First-principles data

Formula & Symmetry & Theory & Density of states within about 0.2 eV of the Fermi level [states/eV per atom] & Mean Fermi velocity [10⁵ m/s] \\
\hline
AlAu$_{3}$ & I4/mmm, tetragonal & hybrid DFT (HSE06) & 0.249 & 12.24 \\